## Al3Ga3N2P3As in Cm
PET-OMat-S+D3(BJ) (machine-learned potential) results
polycrystalline shear modulus in the Voigt-Reuss-Hill approximation: 55.51 GPa
polycrystalline Young's modulus (Hill): 140.3 GPa
maximum zone-centre vibrational frequency of the computational cell: 548.5 1/cm
enthalpy of mixing ΔH_mix from the Cm end members Ga6N2P3As and Al6N2P3As: 8.936 meV per atom
Poisson's ratio (Hill): 0.264
empirically predicted hardness H_V: 8.382 GPa

## CaIrGa4 in Pmma
PET-MAD-S 1.6 (machine-learned potential) results
polycrystalline shear modulus in the Voigt-Reuss-Hill approximation: 44.72 GPa
polycrystalline Young's modulus (Hill): 112.8 GPa
Poisson's ratio (Hill): 0.261
longitudinal acoustic velocity (polycrystalline average): 4.241 km/s
aggregate shear-wave velocity V_S: 2.412 km/s
Debye temperature from elastic constants: 302.3 K

## YNiIn2 in Cmcm
MACE-MPA-0 (machine-learned potential) results
polycrystalline shear modulus in the Voigt-Reuss-Hill approximation: 35.16 GPa
polycrystalline Young's modulus (Hill): 91.09 GPa
Poisson's ratio (Hill): 0.295
longitudinal acoustic velocity (polycrystalline average): 4.025 km/s
aggregate shear-wave velocity V_S: 2.170 km/s
Debye temperature from elastic constants: 261.5 K

## CaAs2 in P21/m, #11
PBEsol results
polycrystalline shear modulus in the Voigt-Reuss-Hill approximation: 27.51 GPa
polycrystalline Young's modulus (Hill): 69.70 GPa
Poisson's ratio (Hill): 0.267
longitudinal acoustic velocity (polycrystalline average): 4.253 km/s
aggregate shear-wave velocity V_S: 2.399 km/s
Debye temperature from elastic constants: 283.6 K

## ZrGeO4 in P4/nbm
rigid-ion Morse (force field) results
polycrystalline shear modulus in the Voigt-Reuss-Hill approximation: 94.48 GPa
polycrystalline Young's modulus (Hill): 253.0 GPa
maximum zone-centre vibrational frequency of the computational cell: 941.6 1/cm
Poisson's ratio (Hill): 0.339
longitudinal acoustic velocity (polycrystalline average): 7.990 km/s
aggregate shear-wave velocity V_S: 3.944 km/s

## Mg2Cd2S3Te in P3m1, #156
PBEsol results
polycrystalline shear modulus in the Voigt-Reuss-Hill approximation: 15.25 GPa
polycrystalline Young's modulus (Hill): 41.60 GPa
elastic stiffness c11: 75.53 GPa
elastic stiffness c12: 43.13 GPa
elastic stiffness c13: 38.21 GPa

## MnFe2Ge in I4/mmm
PET-OMat-S (machine-learned potential) results
polycrystalline shear modulus in the Voigt-Reuss-Hill approximation: 101.0 GPa
polycrystalline Young's modulus (Hill): 265.4 GPa
Poisson's ratio (Hill): 0.314
longitudinal acoustic velocity (polycrystalline average): 6.549 km/s
aggregate shear-wave velocity V_S: 3.413 km/s
Debye temperature from elastic constants: 504.4 K

## Pb4Sn4Se3Te5 in Cm, #8
PBEsol results
polycrystalline shear modulus in the Voigt-Reuss-Hill approximation: 28.52 GPa
polycrystalline Young's modulus (Hill): 71.18 GPa
Poisson's ratio (Hill): 0.248